Calculations on NaMgSb (F-43m, cubic) with WC (remark: without LO-TO splitting) yield a highest zone-center phonon frequency of 220 cm-1.